Simulation summary

| Formula | Symmetry | Case | Functional | Remark | Result |
|---|---|---|---|---|---|
| cubic BAs | F-43m | interstitial P, charge -1 | DFT-r2SCAN | - | d$_{NN}$(P–B) 1.88 Å; k$_{stretch}$(P–B) for the nearest B 13.9 eV/Å²; separation of phosphorus from its 2nd nearest neighbouring boron atom 1.91 Å; radial P–B force constant k$_{r}$ (2nd closest neighbouring B atom) 11.6 eV/Å²; d$_{NN}$(P–As) 2.10 Å; k$_{stretch}$(P–As) for the nearest As 20.2 eV/Å² |
| single-atom O adsorbate on the Se face of unsupported Janus 2H MoSSe monolayer | - | - | rev-vdW-DF2 | not checked against measurements | binding energy of the free neutral atom to the sheet (positive if bound) 2.81 eV |
| gaseous Mg(iPr-amd)2 | - | name: bis(N,N'-diisopropylacetamidinato)magnesium | ωB97M-V//ωB97X-D3(BJ) | - | cation relaxation energy (E$_{relaxed}$ − E$_{neutral}$ geometry) -0.23 eV |
| dissociation of adsorbed Zn(C$_{2}$H$_{5}$)F into adsorbed Zn(C$_{2}$H$_{5}$) and F on W(110) | - | - | harmonic transition-state theory on optB88-vdW//rev-vdW-DF2 | the same calculation in rev-vdW-DF2 missed its lab check on barriers; an adsorbate has partly split; no saddle, as the path falls straight to the products | base-10 logarithm of the forward reaction rate constant in s⁻¹ at 200 °C 12.4; base-10 logarithm of the forward reaction rate constant in s⁻¹ at 300 °C 12.3; base-10 logarithm of the forward reaction rate constant in s⁻¹ at 400 °C 12.3 |
| GaN (wurtzite), Ca content 25% and Hf content 25% of cation sites | - | 0 GPa, one Ga$_{24}$Ca$_{12}$Hf$_{12}$N$_{48}$ quasirandom supercell, lowest of the unconstrained ferroelectric switching paths found, 48 formula units | r2SCAN+rVV10 | not checked against measurements | polarization switching barrier 44.1 meV per formula unit |
| complex formation in water (C$_{2}$H$_{5}$NO$_{2}$ + [TiO(OH)$_{4}$]²⁻ → [TiO(C$_{2}$H$_{4}$NO$_{2}$)(OH)$_{3}$(H$_{2}$O)]²⁻) | - | ligand, in any protonation state: glycinate | ωB97M-V/SMD//B3LYP-D4 with no outer waters | not checked against measurements, and ωB97M-V/SMD's mean absolute error on binding constants is 8.1 log units | log K$_{eq}$ at 25 °C 2.9; ΔG°_rxn(25 °C) -16.4 kJ/mol |
| the gas-phase dissociative electron attachment e⁻ + SiH2(NCO) → SiH2 + NCO⁻ | - | - | PBE0-D3(BJ)//ωB97X-D3(BJ) | not checked against measurements | minimum energy thermochemically required for the reaction at 0 K 0.77 eV |
| fluorinated alpha-Al$_{2}$O$_{3}$(0001), 10.2 F/nm² | - | reaction Al(NMe2)2* + F* + HNMe2(g) → Al(NMe2)3* + HF(g) at a top Al atom (originally bonded to 3 F and 3 O), restructured surface, 1.37 nm² supercell | HSE06-D3(BJ)//r2SCAN+rVV10 | not checked against measurements; a state may be metastable; the starting site has a lower form; the surface has many rebuilt forms, and lower ones may exist | reaction energy for uptake of the ligand 1.26 eV |
| F⁺ fragment ion production via e⁻ + SnF$_{3}$ → SnF$_{2}$ + F⁺ + 2e⁻ in the gas phase | - | - | B2GP-PLYP-D3(BJ)//ωB97X-D3(BJ) | not checked against measurements | minimum energy thermochemically required for the reaction at 0 K 19.85 eV |
| surface reaction Mo(N(CH$_{3}$)$_{2}$)4(ads) → Mo(CH$_{3}$NCH$_{2}$)(N(CH$_{3}$)$_{2}$)3(ads) + H(ads) on Mo(110) at a preadsorbed Si coverage of 14.3 nm⁻² | - | surface cell area 1.75 nm² | harmonic transition-state theory on rev-vdW-DF2 | this method missed its lab check on clean surfaces' barriers; includes a transfer of charge that depends on the cell, and is probably overstated | base-10 logarithm of the forward reaction rate constant in s⁻¹ at 200 °C 6.6; base-10 logarithm of the forward reaction rate constant in s⁻¹ at 300 °C 7.6; base-10 logarithm of the forward reaction rate constant in s⁻¹ at 400 °C 8.3 |
| amorphous In-Ga mixed oxide with a molar In-to-Ga ratio of 1:1 | - | O atom (neighbours Ga at 1.84 Å (which has 4 O), Ga at 1.92 Å (4 O), In at 2.09 Å (5 O); 2.4 Å from the defect) at an O vacancy (charge +2; the missing O was bonded to 2 In and 1 Ga; nearest metals In at 2.2 Å, In at 2.2 Å, Ga at 2.3 Å, Ga at 3.5 Å and Ga at 3.5 Å) | HSE06 on r2SCAN geometries | such values missed their lab check; a learned potential made the glass | ¹⁷O C_Q 6.56 MHz; asymmetry parameter η of the electric field gradient tensor 0.35 |
| acetic acid adsorbed on Ge(100)-(2×1), with one OH and one H on each dimer, and every OH on the same side of the row | - | not dissociated, surface concentration 0.78E14 cm-2 | ωB97M-V//r2SCAN+rVV10 | not checked against measurements | adsorbate binding energy E$_{b}$ (more negative = stronger binding) -0.87 eV |
| a-SiO$_{2}$ (4.1 OH/nm²) | - | reaction O-H* + Hf(NEtMe)4 → O-Hf(NEtMe)3* + HNEtMe (Hf(NEtMe)4 = tetrakis(ethylmethylamido)hafnium) at a full inhibitor layer of acetic acid (bound by AcOH + OH* → C2H3O2* + H2O; 3.4 per nm²), less one molecule per cell,, 1.45 nm² surface unit cell, gas-phase pressure of 10 Pa | transition-state theory on r2SCAN+rVV10 | not checked against measurements; from a constrained structure, not a true saddle; one patch of a glass that a learned potential made; the slab has a lower form; with estimated vibrations | activation energy for reaction out of the adsorbed state from the Arrhenius equation at 250 °C 0.11 eV; log10 of the first-order pre-exponential factor for reaction of the adsorbed species in s⁻¹ at 250 °C 13.1; decadic logarithm of the rate coefficient in s⁻¹ for reaction out of the adsorbed state at 250 °C 12.0; common logarithm of the rate coefficient for the reverse process (per second) at 250 °C -1.8; log10 of the reactive uptake coefficient at 250 °C -4.6 |
| dissociation of adsorbed Ru(PF$_{3}$) into adsorbed Ru and adsorbed PF$_{3}$ on the Al-terminated RuAl(100) surface | - | - | rev-vdW-DF2 | this method missed its lab check | activation energy from the adsorbed reactant 1.55 eV |
| thermal ALD of IrAl on Al/Ir-terminated IrAl(110) using Ir(CH2CHCH2)3, AlCl3 and H2 in sequence | - | doses: 10 Pa for 2 s then 100 Pa for 10 s then 100 Pa for 10 s, with 5 s purges | a mean-field microkinetic model on r2SCAN+rVV10//rev-vdW-DF2 (worse than guessing on published processes) | this model missed its lab check; the model has no sink for the precursor's carbon, so any that stays limits growth; self-limited growth, off the film's composition | net Al loading per cycle at T = 300 °C 0.60 atoms/nm²; net Ir loading per cycle at T = 300 °C 1.3 atoms/nm² |
| amorphous InGaZnO_x (In/Ga/Zn molar ratio 1/1/4) | - | O atom (bonded to 1 In and 3 Zn; 3.82 Å from the defect) at interstitial H (charge +1; as a hydroxyl; nearest metals Zn at 2.3 Å, Zn at 2.5 Å, Zn at 2.5 Å, In at 2.6 Å and Ga at 2.7 Å) | DFT-r2SCAN | such values missed their lab check; a learned potential made the glass | ¹⁷O C_Q 2.63 MHz; asymmetry parameter η of the electric field gradient tensor 0.74 |
| polar orthorhombic (Pca21) HfO2 with La on 12.5% of the cation sites and compensating vacancies on 3.12% of the O sites, with the dopants clustered on neighbouring sites | - | stress-free, Hf28La4O62 cell, single domain, axis 1 the long one and 3 along the polarization as counted from fluorite | DFT (LDA) | not checked against measurements; the polar phase is strongly distorted | stress-form piezoelectric constant (e31) -0.08 C m⁻²; stress-form piezoelectric constant (e32) -1.81 C m⁻²; stress-form piezoelectric constant (e15) 0.56 C m⁻²; stress-form piezoelectric constant (e24) 3.43 C m⁻² |
| reaction of adsorbed N,N'-dimethylacetamidinate with adsorbed N$_{2}$H$_{4}$ to give adsorbed N,N'-dimethylacetamidine and adsorbed NH$_{2}$NH on Ru(10-15) | - | HMe-amd: N,N'-dimethylacetamidine, Me-amd: N,N'-dimethylacetamidinate | RPBE//rev-vdW-DF2 | - | E$_{a}$ relative to separately adsorbed reactants 1.25 eV |
| SiH2N(CH3)2 adsorbed on Si-terminated NbSi2(10-12) | - | - | r2SCAN+rVV10//rev-vdW-DF2 | the same calculation in rev-vdW-DF2 missed its lab check | formation energy with CH$_{4}$(g), NH$_{3}$(g), SiH$_{4}$(g) and H$_{2}$(g) as reference species 0.03 eV |
| rhodium silicide | P2$_{1}$3, cubic | free-standing 0.64 nm diameter [111] nanowire, 20-atom Rh$_{10}$Si$_{10}$ repeat unit | PBEsol on rescaled r2SCAN geometries | this method missed its lab check on elements' work functions; counted from a Fermi level inside its gap | WF 4.53 eV |
| amorphous InGaZnO$_{4}$ with a low mass density of 4.75 g cm⁻³ | - | O atom (bonded to 1 In and 3 Zn; 3.31 Å from the defect) at interstitial H (charge -1; as H on metal; nearest metals Ga at 1.6 Å, In at 2.3 Å, Zn at 2.7 Å, Ga at 3.0 Å and Ga at 3.0 Å) | HSE06 on r2SCAN geometries | such values missed their lab check; a learned potential made the glass; usually not the lowest form at this charge; includes a lasting rearrangement of the glass | ¹⁷O C_Q 3.05 MHz |
| hydrogenated amorphous SiCN with 39 atomic percent hydrogen (simulated as Si$_{36}$N$_{22}$C$_{28}$H$_{54}$) | - | reaction Si-C + H2 → Si-H + H-C of one molecule with one Si-C bond, lowest identified by screening such bonds | PBE0-D3(BJ) on r2SCAN+rVV10 geometries | barely checked against measurements; the glass is a bond-switching model; probably about 0.2 eV too low, to judge by coupled cluster on molecules | ΔE‡ (relative to the separated gas molecule and glass) 1.72 eV |
| amorphous In-Ga mixed oxide with a molar In-to-Ga ratio of 2:1 | - | O atom (bonded to 2 In and 1 Ga; 2.64 Å from the defect) at interstitial H (charge -1; as H on metal; nearest metals In at 1.9 Å, In at 1.9 Å, Ga at 2.5 Å, Ga at 2.6 Å and In at 3.2 Å) | LAK on r2SCAN geometries | such values missed their lab check; a learned potential made the glass; usually not the lowest form at this charge; includes a lasting rearrangement of the glass | ¹⁷O C_Q 4.79 MHz |
| gaseous CFClI | - | name: chlorofluoroiodomethyl radical | ωB97X-D3(BJ) | - | zero point energy (ZPE) 0.216 eV |